DFT results

hexagonal C₂NbTa (P6̄m2), +1.5% biaxial strain in (0001), no Poisson relaxation by GGA-PBE → mean NN distance 2.292 Å, shortest Ta nearest-neighbour distance 2.289 Å, longest Ta bond length in the first coordination shell 2.299 Å
orthorhombic LiNa₂S₃ (Amm2), +2% biaxial strain in (001), no Poisson relaxation by GGA-PBEsol → mean NN distance 2.467 Å, shortest S nearest-neighbour distance 2.140 Å, longest S bond length in the first coordination shell 2.156 Å
monoclinic Cu₃In₂O₆Sc (C2/m), +1.6% biaxial strain in (001), no Poisson relaxation by GGA-PBEsol → mean NN distance 1.920 Å, shortest O nearest-neighbour distance 1.830 Å, longest O bond length in the first coordination shell 1.831 Å
trigonal O₄SiTi (P3̄m1), lattice parameters set to HfSiO₄ values by GGA-PBE → mean NN distance 1.763 Å, average distance from the Ti site to its 4 nearest neighbors 1.868 Å
monoclinic F₆LuSc (P2/m), lattice parameters set to YLuF₆ values by GGA-PBEsol → mean NN distance 2.195 Å, average distance from the Sc site to its 8 nearest neighbors 2.223 Å
TiGeO4 (F-43m), on the lattice of SiGeO4 by GGA-PBE (remark: doubtful) → mean NN distance 1.673 Å
trigonal Cu₂GaInO₄ (P3̄m1), +1.5% axial strain along [0001] at fixed cross-section by GGA-PBEsol → mean NN distance 1.918 Å, shortest O nearest-neighbour distance 1.854 Å, longest O bond length in the first coordination shell 2.057 Å
orthorhombic La₄N₂Se₃ (Pnnm), lattice parameters set to La₄N₂S₃ values by GGA-PBE → mean NN distance 2.568 Å, first-shell ⟨d⟩ at the Se site 3.022 Å
ferroelectric orthorhombic HfO₂ by GGA-PBE (remark: doubtful) → mean NN distance 2.067 Å
layered perovskite O₄RuSr₂, -4.5% biaxial strain in (001), no Poisson relaxation by GGA-PBEsol → mean NN distance 2.057 Å, shortest Sr nearest-neighbour distance 2.383 Å, longest Sr bond length in the first coordination shell 2.630 Å
monoclinic MoS₂Te₂W (Cm), +1.5% biaxial strain in (100), no Poisson relaxation by r2SCAN+D3(BJ) → mean NN distance 2.510 Å, shortest W nearest-neighbour distance 2.391 Å, longest W bond length in the first coordination shell 2.392 Å
monoclinic Al₂NbO₈Ta (Cm), +1.5% biaxial strain in (001), no Poisson relaxation by GGA-PBE → mean NN distance 1.894 Å, shortest Al nearest-neighbour distance 1.840 Å, longest Al bond length in the first coordination shell 2.014 Å
rhombohedral CdSSeSn (R3m), lattice parameters set to SnGeSSe values by GGA-PBEsol → mean NN distance 2.783 Å, average distance from the Cd site to its 6 nearest neighbors 2.772 Å
monoclinic GeMn₂Si (P2₁), applied [100]–[010] shear of +3.38% by GGA-PBE → mean NN distance 2.329 Å, shortest Mn nearest-neighbour distance 2.278 Å, longest Mn bond length in the first coordination shell 2.912 Å
Ba4HfZrPb2O12 (Cmmm), on the lattice of Ba4HfZrTi2O12 by GGA-PBE → mean NN distance 2.219 Å, average distance from the Pb site to its 5 nearest neighbors 2.080 Å
GaB5N4As2 (Amm2), on the lattice of GaB5N4P2 by PBE+D3(BJ) → mean NN distance 1.549 Å, average distance from the As site to its 3 nearest neighbors 1.869 Å
W2Te3S, sheet, +1.5% biaxial strain in its plane by GGA-PBEsol → mean NN distance 2.560 Å, vertical distance between the top and bottom atoms 3.715 Å, shortest W nearest-neighbour distance 2.401 Å, longest W bond length in the first coordination shell 2.735 Å
tetragonal BrClF₂Pb₂ (P4mm), +3% axial strain along [100] at fixed cross-section by GGA-PBE → mean NN distance 2.775 Å, shortest Pb nearest-neighbour distance 2.528 Å, longest Pb bond length in the first coordination shell 2.646 Å
orthorhombic BaO₆SrTi₂ (Cmmm), lattice parameters set to BaSrHf₂O₆ values by GGA-PBE → mean NN distance 2.254 Å, average distance from the Ti site to its 6 nearest neighbors 2.086 Å
monoclinic GeSi₂ (Cm), +1.5% axial strain along [001] at fixed cross-section by GGA-PBE → mean NN distance 2.401 Å, shortest Si nearest-neighbour distance 2.372 Å, longest Si bond length in the first coordination shell 2.460 Å
rhombohedral AgAlAu (R3m), lattice parameters set to AuAgIn values by r²SCAN → mean NN distance 2.745 Å, average distance from the Al site to its 12 nearest neighbors 2.967 Å
Lu2CoIn3 (P63/mmc), +2.4% uniaxial strain along [0001], other dimensions held by GGA-PBEsol → mean NN distance 2.896 Å, shortest In nearest-neighbour distance 2.756 Å, longest In bond length in the first coordination shell 3.355 Å
hexagonal BaTiO3 (P63/mmc), +6.75% shear strain between [0001] and [1-100] by GGA-PBE → mean NN distance 2.109 Å, shortest Ba nearest-neighbour distance 2.706 Å, longest Ba bond length in the first coordination shell 3.079 Å
Ni6GeSi2 (P31m), on the lattice of Pd6GeSi2 by GGA-PBEsol → mean NN distance 2.448 Å, first-shell ⟨d⟩ at the Ni site 2.750 Å
orthorhombic C₂GeLi₃ (Imm2), lattice parameters set to Li₃SnC₂ values by GGA-PBE → mean NN distance 1.930 Å, first-shell ⟨d⟩ at the Ge site 1.777 Å
cubic As₄Ga₃In (P4̄3m), lattice parameters set to Al₃InAs₄ values by r²SCAN → mean NN distance 2.488 Å, average distance from the Ga site to its 4 nearest neighbors 2.472 Å
4H-CSi (P6₃mc), +2.4% axial strain along [11̄00] at fixed cross-section by GGA-PBEsol → mean NN distance 1.900 Å, shortest C nearest-neighbour distance 1.898 Å, longest C bond length in the first coordination shell 1.918 Å
trigonal AlGa₃N₆Sc₂ (P3m1), +2% axial strain along [0001] at fixed cross-section by GGA-PBEsol → mean NN distance 2.138 Å, shortest Ga nearest-neighbour distance 2.131 Å, longest Ga bond length in the first coordination shell 2.168 Å
Mg2SSe (P-4m2), +1% uniaxial strain along [110], other dimensions held by GGA-PBEsol → mean NN distance 2.495 Å, shortest S nearest-neighbour distance 2.473 Å, longest S bond length in the first coordination shell 2.473 Å
monoclinic O₅V₂ (Cm), lattice parameters set to Ta₂O₅ values by r²SCAN → mean NN distance 1.725 Å, first-shell ⟨d⟩ at the V site 2.024 Å
As2SeS2, sheet, +1% biaxial strain in its plane by GGA-PBE → mean NN distance 2.317 Å, vertical distance between the top and bottom atoms 2.954 Å, shortest S nearest-neighbour distance 2.279 Å, longest S bond length in the first coordination shell 2.308 Å
Hf4ZrN5 (R-3m), +3% biaxial strain in the (010) plane, other dimensions held by GGA-PBEsol → mean NN distance 2.273 Å, shortest Hf nearest-neighbour distance 2.246 Å, longest Hf bond length in the first coordination shell 2.323 Å